DFT results

1. MoTeO6 (P-1, No. 2): HSE calculated energy gap 3.15 eV
2. tetragonal TlF (P4/nmm, No. 129): HSE calculated energy gap 3.11 eV
3. K4Ta2Se9 (P-1, No. 2): r2SCAN0 calculated energy gap 3.17 eV
4. Mg4CdTe5 (I4/m, No. 87): HSE06+D3 calculated energy gap 0.63 eV
5. Be3WN4 (P-43m, No. 215): G0W0 with spin-orbit coupling calculated energy gap 4.53 eV
6. CaCdAlSiAs (P3m1): HSE calculated energy gap 0.65 eV
7. Ga2AlGe3As3O18 (P321): G0W0 with spin-orbit coupling calculated energy gap 3.30 eV
8. Zn2Sc3In5Sn2O18 (P3, No. 143): G0W0 with spin-orbit coupling calculated energy gap 4.13 eV
9. La2NdCuAl2O9 (P2/c, No. 13): r²SCAN (remark: 4f levels left out) calculated energy gap 0.47 eV
10. YCuTh2O5S (P4/nmm, No. 129): HSE calculated energy gap 2.71 eV
11. GaAlSe3 (R3m): HSE calculated energy gap 2.21 eV
12. TaFeOsAl (F-43m): HSE calculated energy gap 1.18 eV
13. Na8TiSb4 (Fd-3m, No. 227): r2SCANh calculated energy gap 1.81 eV
14. Eu3Ru2H10 (P-4m2): r²SCAN calculated energy gap 0.00 eV
15. PdGe15O32 (C2): r2SCANh calculated energy gap 3.34 eV
16. Li6LaSb3 (R-3m): G0W0 with spin-orbit coupling calculated energy gap 0.51 eV
17. Na8Bi7SbO24 (R3, No. 146): HSE calculated energy gap 2.85 eV
18. Ba4Sc2Hf2O11 (C2, No. 5): HSE calculated energy gap 4.38 eV
19. CaMg3Te4 (P-3m1, No. 164): r2SCAN+rVV10 calculated energy gap 2.09 eV
20. Ba2In2Se5 (Pbca, No. 61): HSE calculated energy gap 2.36 eV
21. Cd2CoMnSi2O10 (P-1, No. 2): HSE calculated energy gap 1.90 eV
22. Be3CdPo4 (I-42m, No. 121): HSE calculated energy gap 1.61 eV
23. MgTe2O5 (Pbcn): HSE calculated energy gap 3.37 eV
24. Al2TaSbO8 (Imm2, No. 44): HSE calculated energy gap 4.30 eV
25. alpha-Eu2Mo3O12: r2SCAN+U calculated energy gap 0.59 eV
26. Ta4VO5(AsO4)5 (P4/n): HSE calculated energy gap 3.56 eV
27. AuCrS2 (R-3m, No. 166): HSE calculated energy gap 1.81 eV
28. Ba2Sr2Ni8V7MoO32 (P1, No. 1): r2SCAN+U calculated energy gap 1.30 eV
29. InAl2Sb3 (Cc, No. 9): DD-r2SCANH with spin-orbit coupling calculated energy gap 1.50 eV
30. Y3SiN4F (I4/mcm, No. 140): HSE calculated energy gap 3.01 eV
31. As2Te2Se (R-3m, No. 166): r2SCAN+D4 calculated energy gap 0.63 eV [experiment: As2Te2Se (amorphous): optical gap = 1.2 eV (absorption gap extrapolated to 0 K)]
32. BaBiO2(NO3) (Cm): r²SCAN calculated energy gap 2.47 eV